Calculated properties

formula & space group & theory & remark & result \\
\hline
gamma-NaAlO2 & - & r2SCAN & signs depend on the cell's orientation & piezoelectric constant d14 0.6 pC/N \\
LaSeF & P-6m2 & r2SCAN & signs depend on the cell's orientation & piezoelectric constant d22 -10.4 pC/N \\
huntite-type YGa3(BO3)4 & - & r2SCAN & signs depend on the cell's orientation & piezoelectric constant d11 7.5 pC/N; piezoelectric constant d14 -11.1 pC/N \\
Lu3Y13O24 & P1 & r2SCAN & signs depend on the cell's orientation & piezoelectric constant d31 0.0 pC/N; piezoelectric constant d32 0.0 pC/N; piezoelectric constant d33 0.1 pC/N; piezoelectric constant d34 0.1 pC/N; piezoelectric constant d35 0.0 pC/N; piezoelectric constant d36 0.1 pC/N \\
La2Se2S & Cmc21 & r2SCAN+rVV10 and r2SCAN & signs depend on the cell's orientation & piezoelectric constant d15 -3.0 pC/N; piezoelectric constant d24 -2.3 pC/N; piezoelectric constant d31 -8.5 pC/N; piezoelectric constant d32 -1.6 pC/N; piezoelectric constant d33 11.7 pC/N \\
PtS2 & P63mc & r2SCAN+rVV10 and r2SCAN & signs depend on the cell's orientation & piezoelectric constant d15 10.4 pC/N; piezoelectric constant d31 -0.2 pC/N; piezoelectric constant d33 5.7 pC/N \\
CaAl2Sb2O7 & R32 & r2SCAN & signs depend on the cell's orientation & piezoelectric constant d11 -1.0 pC/N; piezoelectric constant d14 -4.9 pC/N \\
Sn2B2O5 & P1 & r2SCAN & signs depend on the cell's orientation & piezoelectric constant d21 1.9 pC/N; piezoelectric constant d22 -2.6 pC/N; piezoelectric constant d23 -0.8 pC/N; piezoelectric constant d24 4.2 pC/N; piezoelectric constant d25 1.6 pC/N; piezoelectric constant d26 -11.0 pC/N \\
K5La4Si4O16F & I-4 & r2SCAN & signs depend on the cell's orientation & piezoelectric constant d14 0.2 pC/N; piezoelectric constant d15 -1.1 pC/N; piezoelectric constant d31 2.0 pC/N; piezoelectric constant d36 2.9 pC/N \\
Hf2TiPd4Sb4 & I-42m & r2SCAN & signs depend on the cell's orientation & piezoelectric constant d14 0.2 pC/N; piezoelectric constant d36 0.8 pC/N \\
BaFe2O4 & Cmc21 & r2SCAN+U and HSE06 & signs depend on the cell's orientation & piezoelectric constant d15 -0.4 pC/N; piezoelectric constant d24 0.2 pC/N; piezoelectric constant d31 -0.3 pC/N; piezoelectric constant d32 -4.7 pC/N; piezoelectric constant d33 8.6 pC/N \\
Ba2MgAsP & Cmc21 & r2SCAN+rVV10 and r2SCAN & signs depend on the cell's orientation & piezoelectric constant d15 -0.5 pC/N; piezoelectric constant d24 -18.3 pC/N; piezoelectric constant d31 0.8 pC/N; piezoelectric constant d32 -9.8 pC/N; piezoelectric constant d33 9.2 pC/N \\
CaHfSi2O7 & C2 & r2SCAN & signs depend on the cell's orientation & piezoelectric constant d34 -12.9 pC/N; piezoelectric constant d36 3.3 pC/N \\
CsIO3 & Pmn21 & r2SCAN & signs depend on the cell's orientation & piezoelectric constant d15 -42.9 pC/N; piezoelectric constant d24 -8.7 pC/N; piezoelectric constant d31 -7.9 pC/N; piezoelectric constant d32 8.8 pC/N; piezoelectric constant d33 -16.9 pC/N \\
Zr3GeO8 & I-42m & r2SCAN & signs depend on the cell's orientation & piezoelectric constant d14 78.9 pC/N; piezoelectric constant d36 6.3 pC/N \\
NaLaCoWO6 & P21 & r2SCAN+U and HSE06 & signs depend on the cell's orientation & piezoelectric constant d34 -5.3 pC/N; piezoelectric constant d36 -0.4 pC/N \\
ZnBeS2 & Cm & r2SCAN & signs depend on the cell's orientation & piezoelectric constant d31 -0.1 pC/N; piezoelectric constant d32 0.0 pC/N; piezoelectric constant d33 0.0 pC/N; piezoelectric constant d35 -0.1 pC/N \\
ordered CuTe0.5S1.5 & Cc & r2SCAN & signs depend on the cell's orientation & piezoelectric constant d11 -1.0 pC/N; piezoelectric constant d12 1.3 pC/N; piezoelectric constant d13 -0.8 pC/N; piezoelectric constant d15 13.5 pC/N; piezoelectric constant d24 6.0 pC/N; piezoelectric constant d26 2.6 pC/N \\
MnInAlS4 & I-4 & r2SCAN and HSE06 & signs depend on the cell's orientation & piezoelectric constant d14 5.7 pC/N; piezoelectric constant d15 0.5 pC/N; piezoelectric constant d31 -2.5 pC/N; piezoelectric constant d36 9.6 pC/N \\
Sr2FeAl3O8 & P21 & r2SCAN+U and HSE06 & signs depend on the cell's orientation & piezoelectric constant d14 -1.9 pC/N; piezoelectric constant d16 -1.7 pC/N; piezoelectric constant d21 4.1 pC/N; piezoelectric constant d22 -10.4 pC/N; piezoelectric constant d23 -0.6 pC/N; piezoelectric constant d25 -2.6 pC/N \\
MoO2Br2 & Cc & r2SCAN+rVV10 and r2SCAN & signs depend on the cell's orientation & piezoelectric constant d31 3.0 pC/N; piezoelectric constant d32 30.5 pC/N; piezoelectric constant d33 -44.1 pC/N; piezoelectric constant d35 21.7 pC/N \\
La5Gd3O12 & P1 & r2SCAN and HSE06 & signs depend on the cell's orientation & piezoelectric constant d31 0.0 pC/N; piezoelectric constant d32 -0.1 pC/N; piezoelectric constant d33 -0.3 pC/N; piezoelectric constant d34 -0.2 pC/N; piezoelectric constant d35 -0.1 pC/N; piezoelectric constant d36 -0.1 pC/N \\
Cu2Al2TeS3 & C2 & r2SCAN & signs depend on the cell's orientation & piezoelectric constant d14 -0.3 pC/N; piezoelectric constant d16 1.3 pC/N; piezoelectric constant d21 1.5 pC/N; piezoelectric constant d22 -0.9 pC/N; piezoelectric constant d23 -0.9 pC/N; piezoelectric constant d25 0.0 pC/N \\
Cu4ZrS4 & I-42m & r2SCAN & signs depend on the cell's orientation & piezoelectric constant d14 -1.1 pC/N; piezoelectric constant d36 -3.3 pC/N \\